Simulation summary

- Cs₄Cu₃F₁₀ (C2/m, #12): r²SCAN+U+rVV10 shear modulus 13 GPa, Young's modulus 34 GPa